Calculated properties

formula, case, theory, remark, result
bare Rh(111) surface, "ordered monolayer of the alkyne C10H18 (R-C≡CH → RCC* + ½ H2, R = octyl), molecular coverage 4.02 nm⁻², 1 per periodic cell", BEEF-vdW on rev-vdW-DF2 geometries, not checked against measurements, grafting energy per molecule from the vapour onto the ungrafted surface (favourable when negative) -1.95 eV; work function of the surface without the monolayer 5.35 eV
bare Pt(111) surface, "ordered monolayer of the thiol C7H8S (R-SH → RS* + ½ H2, R = benzyl), molecular coverage 5 nm⁻², 2 per periodic cell", rev-vdW-DF2, not checked against measurements, grafting energy per molecule from the vapour onto the ungrafted surface (favourable when negative) -1.83 eV; grafting energy per unit area from the vapour onto the ungrafted surface (negative = favourable) -9.2 eV/nm²; work function of the surface without the monolayer 5.96 eV
bare m-ZrO₂(001) surface, "ordered monolayer of the amine C8H19N (R-NH2 → RNH2*, R = octyl), molecular coverage 3.73 nm⁻², 1 per periodic cell", r2SCAN+rVV10 on rev-vdW-DF2 geometries, not checked against measurements; the surface may rebuild to a lower form, grafting energy per molecule from the vapour onto the ungrafted surface (favourable when negative) -2.15 eV
bare Al(111) surface, "ordered monolayer of the thiol C10H5F17S (R-SH → RS* + ½ H2, R = 1H,1H,2H,2H-perfluorodecyl), molecular coverage 3.63 nm⁻², 1 per periodic cell", rev-vdW-DF2, not checked against measurements; a thicker slab binds a little more weakly, grafting energy per molecule from the vapour onto the ungrafted surface (favourable when negative) -1.82 eV; grafting energy per unit area from the vapour onto the ungrafted surface (negative = favourable) -6.6 eV/nm²
bare TiN(100), "ordered monolayer of the thiol C12H23F3S (R-SH → RS* + ½ H2, R = 12,12,12-trifluorododecyl), 4.48 molecules per nm², 2 per cell", rev-vdW-DF2, not checked against measurements, grafting energy per molecule from the vapour onto the ungrafted surface (favourable when negative) -2.13 eV; grafting energy per unit area from the vapour onto the ungrafted surface (negative = favourable) -9.5 eV/nm²; work function of the surface without the monolayer 3.19 eV
"bare tetragonal SrTiO3(001), TiO2-ended", "ordered monolayer of the thiol C12H26S (R-SH → RS* + H*, R = dodecyl, H* on a surface anion), molecular coverage 4.95 nm⁻², 3 per periodic cell", optB88-vdW on rev-vdW-DF2 geometries, "not checked against measurements; protons moved, so the layer isn't quite the equation's product", grafting energy per molecule from the vapour onto the ungrafted surface (favourable when negative) -2.43 eV
bare Ni(111) surface, "ordered monolayer of the thiol C11H25NS (R-SH → RS* + ½ H2, R = 11-aminoundecyl), molecular coverage 4.81 nm⁻², 1 per periodic cell", r2SCAN+rVV10 on rev-vdW-DF2 geometries, not checked against measurements, grafting energy per molecule from the vapour onto the ungrafted surface (favourable when negative) -2.77 eV; work function of the surface without the monolayer 5.02 eV
bare Au(111) surface, "ordered monolayer of the phosphonic acid C12H11O3P (R-PO(OH)2 → RPO3H* + ½ H2, R = biphenyl-4-yl), molecular coverage 3.43 nm⁻², 1 per periodic cell", BEEF-vdW on rev-vdW-DF2 geometries, not checked against measurements; without the herringbone reconstruction, grafting energy per molecule from the vapour onto the ungrafted surface (favourable when negative) -0.53 eV; work function of the surface without the monolayer 5.35 eV
adsorbate-free MgO(100), "ordered monolayer of the thiol C12H26S (R-SH → RS* + H*, R = dodecyl, H* on a surface anion), molecular coverage 3.79 nm⁻², 1 per periodic cell", rev-vdW-DF2, "not checked against measurements; protons moved, so the layer isn't quite the equation's product", grafting energy per molecule from the vapour onto the ungrafted surface (favourable when negative) -1.41 eV; grafting energy per unit area from the vapour onto the ungrafted surface (negative = favourable) -5.4 eV/nm²
clean rutile SnO₂(110), "ordered monolayer of the carboxylic acid C7H6O2 (R-COOH → RCOO* + H*, R = phenyl, H* on a surface anion), molecular coverage 2.33 nm⁻², 1 per periodic cell", rev-vdW-DF2, not checked against measurements; sensitive to the slab's thickness, grafting energy per molecule from the vapour onto the ungrafted surface (favourable when negative) -2.68 eV; grafting energy per unit area from the vapour onto the ungrafted surface (negative = favourable) -6.2 eV/nm²
bare Ta(110) surface, "ordered monolayer of the sulfonic acid C8H18O3S (R-SO3H → RSO3* + ½ H2, R = octyl), molecular coverage 3.72 nm⁻², 2 per periodic cell", BEEF-vdW on rev-vdW-DF2 geometries, not checked against measurements, grafting energy per molecule from the vapour onto the ungrafted surface (favourable when negative) -2.73 eV; work function of the surface without the monolayer 5.01 eV
bare Ir(111) surface, "ordered monolayer of the thiol C6HF5S (R-SH → RS* + ½ H2, R = pentafluorophenyl), molecular coverage 3.93 nm⁻², 2 per periodic cell", BEEF-vdW on rev-vdW-DF2 geometries, not checked against measurements; a thicker slab probably binds a little more strongly, grafting energy per molecule from the vapour onto the ungrafted surface (favourable when negative) -1.29 eV
bare hexagonal La2O3(0001), "ordered monolayer of C6H6O (R-OH → RO* + H*, R = phenyl, H* on a surface anion), 4.99 molecules per nm², 2 per cell", BEEF-vdW on rev-vdW-DF2 geometries, not checked against measurements; includes a rearrangement of the surface, grafting energy per molecule from the vapour onto the ungrafted surface (favourable when negative) -1.12 eV
adsorbate-free RuAl(110), "ordered monolayer of the phosphonic acid C6H7O3P (R-PO(OH)2 → RPO3* + H2, R = phenyl), molecular coverage 3.99 nm⁻², 2 per periodic cell", optB88-vdW on rev-vdW-DF2 geometries, not checked against measurements; r2SCAN+rVV10's magnetism here may be an artefact, grafting energy per molecule from the vapour onto the ungrafted surface (favourable when negative) -2.52 eV
bare Mo₂N(001) in its β phase, "ordered monolayer of the amine C8H19N (R-NH2 → RNH2*, R = octyl), molecular coverage 3.69 nm⁻², 2 per periodic cell", BEEF-vdW on rev-vdW-DF2 geometries, "not checked against measurements; r2SCAN+rVV10's magnetism here may be an artefact; the uncoated surface has a lower, rebuilt form", grafting energy per molecule from the vapour onto the ungrafted surface (favourable when negative) -1.17 eV
bare GaN(10-10), "ordered monolayer of the phosphonic acid C11H23O3P (R-PO(OH)2 → RPO3H* + H*, R = undec-10-enyl, H* on a surface anion), 3.04 molecules per nm², 1 per cell", r2SCAN+rVV10 on rev-vdW-DF2 geometries, "not checked against measurements; protons moved, so the layer isn't quite the equation's product", grafting energy per molecule from the vapour onto the ungrafted surface (favourable when negative) -6.27 eV